formula; system; theory; remark; apparent activation energy relative to the separated reactants [eV]; E_a from the adsorbed state [eV]
amorphous SiO2 with 4.1 OH per nm²; "reaction [C2H2N3]* + HfCp(NMe2)3 → NMe2* + [C2H2N3]Hf(C5H5)(NMe2)2 (HfCp(NMe2)3 = (cyclopentadienyl)tris(dimethylamido)hafnium) at a full inhibitor layer of 1,2,4-triazole (bound by triazole + OH* → C2H2N3* + H2O; 3.4 per nm²), 1.45 nm² cell"; optB88-vdW//r²SCAN+rVV10; "not checked against measurements; a higher saddle may lie on the way; an unconfirmed saddle; one patch of a glass that a learned potential made; the slab has a lower form"; -0.81; 0.34
amorphous Al2O3 with 7.2 OH per nm²; "reaction O-[C6H15Si]* + MoO2Cl2 → O-MoOCl2(O[C6H15Si])* at a full inhibitor layer of butyl(dimethylamino)dimethylsilane (bound by SiMe2(nBu)(NMe2) + H* → SiC6H15* + C2H7N; 2.7 per nm²), 1.11 nm² cell"; r²SCAN+rVV10; "not checked against measurements; a higher saddle may lie on the way; an unconfirmed saddle; one patch of a glass that a learned potential made; the slab has a lower form"; 0.72; 1.20